Formula & Symmetry & System & Method & Λ_median of heat-carrying phonons [nm] & Median heat-carrier speed [km/s] & Median relaxation time of heat-carrying phonons [ps] \\
\hline
BaCaSi (barium calcium silicide) & #62 & at 300 K & r2SCAN meta-GGA & 44 & 1.9 & 21 \\